Simulation summary

When the etch step (*O)3Si(OH) + HF(g) → (*O)3SiF + H2O(g) (HF replacing OH, with a neighbouring group of the surface as the proton's relay) on α-quartz SiO2(10-10) with 7.6 vicinal silanols per nm² (1.31 nm² cell) is calculated with HSE06-D3(BJ)//r2SCAN+rVV10 with a ωB97M-V cluster correction (remark: r2SCAN+rVV10 missed its lab check on barriers; a higher saddle may lie on the way), the energy barrier from the adsorbed reactants to the transition state is 1.65 eV, the energy of the transition state with respect to the infinitely separated reactants is 1.02 eV, the backward barrier from the surface-bound products is 1.39 eV and the effective barrier (largest energy rise from an earlier to a later state along the pathway, including desorption) is 1.70 eV. We ran ωB97M-V//r2SCAN+rVV10 on the reaction C4H12NOSi* + H2 → C4H13NOSi + H* at a full inhibitor layer of bis(dimethylamino)dimethylsilane (bound by SiMe2(NMe2)2 + H* → SiC4H12N* + C2H7N; 1.7 per nm²) on amorphous HfO₂ with 6.7 OH/nm² (A = 1.19 nm² per cell) (remark: r2SCAN+rVV10 missed its lab check on layers' densities and losses; one patch of a glass that a learned potential made) and found that its Ea from the adsorbed state is 1.49 eV, its energy of the transition state with respect to the separated reactants is 1.42 eV, its E(adsorbed products) − E(separated reactants) is 0.82 eV, its reaction energy to the fully separated products, referenced to the separated reactants is 2.40 eV and its ΔE_des (gaseous product) is 1.58 eV. When the reaction Hf(OtBu)4 → Hf(OtBu)3* + OtBu* (Hf(OtBu)4 = tetrakis(tert-butoxo)hafnium) on clean W(110) surface (A = 1.48 nm² per cell) is calculated with r2SCAN+rVV10 (remark: this method missed its lab check on barriers; crowded by its periodic images), the Ea from the adsorbed state is 0.48 eV and the energy of the transition state with respect to the separated reactants is -2.91 eV. When the reaction N-H* + Ru(C6H6)(chd) → N-Ru(C6H6)(chd·H)* (Ru(C6H6)(chd) = (benzene)(1,3-cyclohexadiene)ruthenium) on amorphous Si3N4 with 4.3 NH2 and 4.3 NH per nm² (1.16 nm² cell) is calculated with optB88-vdW//r2SCAN+rVV10 (remark: r2SCAN+rVV10 missed its lab check on barriers; a lower path may exist; its edge-sharing tetrahedra may be unusually reactive; one patch of a glass that a learned potential made; other bonds change too; the slab has a lower form), the Ea from the adsorbed state is 1.63 eV and the energy of the transition state with respect to the separated reactants is 0.59 eV. We ran RPBE//r2SCAN+rVV10 on the etch step (*Si)GeF3 + HF(g) → *SiH + GeF4(g) (HF breaking the last Ge-Si back bond) on Si(111) with a monolayer of H (one on each outermost Si atom) (simulation cell of 1.15 nm²) (remark: r2SCAN+rVV10 missed its lab check on barriers; a lower path may exist) and found that its energy barrier from the adsorbed reactants to the transition state is 2.20 eV, its energy of the transition state with respect to the infinitely separated reactants is 2.08 eV and its backward barrier from the surface-bound products is 1.79 eV. We ran r2SCAN+rVV10 on the reaction SiH3CH3(g) → SiH2CH3* + H* (dissociative adsorption; SiH2CH3 goes to the Ge rest atom and H to the Ge adatom) at an adatom and the nearest rest atom (bare Ge and bare Ge) on clean Ge(111)-2×2 with adatoms (1.66 nm² cell) (remark: this method missed its lab check on barriers; a lower path may exist) and found that its activation barrier from the adsorbed state is 0.76 eV, its ETS − E(separated reactants) is 0.48 eV, its barrier for the reverse reaction is 1.46 eV and its effective energy barrier (largest climb from any state to any later state on the path) is 0.76 eV. When the etch step (*Ge)(*Si)(*SiCl)GeCl + HCl(g) → (*Si)(*SiCl)GeCl2 + *GeH (HCl breaking the Ge-Ge back bond) on Si0.5Ge0.5(100)-(2×1), with one Cl on each dimer atom (at the Ge that starts bonded to Cl at 2.16, Si at 2.40, Si at 2.47 and Ge at 2.44 Å, whose 2.44 Å bond breaks, 1.22 nm² cell) is calculated with r2SCAN+rVV10 (remark: this method missed its lab check on barriers; a lower path may exist; one random arrangement of the alloy), the energy barrier from the adsorbed reactants to the transition state is 1.88 eV, the energy of the transition state with respect to the infinitely separated reactants is 1.70 eV, the reverse activation barrier is 1.16 eV and the overall reaction barrier, taken as the greatest climb from any state to one after it is 1.88 eV. We ran r2SCAN+rVV10 on the reaction O-H* + HfCp(OMe)3 → O-Hf(OMe)3* + CpH (HfCp(OMe)3 = (cyclopentadienyl)trimethoxohafnium) on amorphous TiO₂ with 4.1 OH/nm² (A = 1.46 nm² per cell) (remark: this method missed its lab check on barriers; a higher saddle may lie on the way; one patch of a glass that a learned potential made) and found that its Ea from the adsorbed state is 1.13 eV and its energy of the transition state with respect to the separated reactants is -1.26 eV. We ran ωB97M-V//r2SCAN+rVV10 on the reaction PH2* → PH* + H* (decomposition of an adsorbed fragment; the group's H moves to a surface Si atom that is two bonds from its site) at two neighbouring top atoms (Si-PH2 and bare Si) on otherwise H-saturated 4H-SiC(0001) (A = 0.98 nm² per surface cell) (remark: r2SCAN+rVV10 missed its lab check on barriers) and found that its Ea is 0.52 eV and its barrier for the reverse reaction is 0.95 eV. We ran r2SCAN+rVV10 on the reaction Et* + H* → C2H6 (ligand's removal by adsorbed hydrogen; following C2H6 → Et* + H*) on bare Mo(110) (1.12 nm² cell) (remark: not checked against measurements) and found that its Ea is 1.53 eV and its backward barrier from the adsorbed products is 0.63 eV.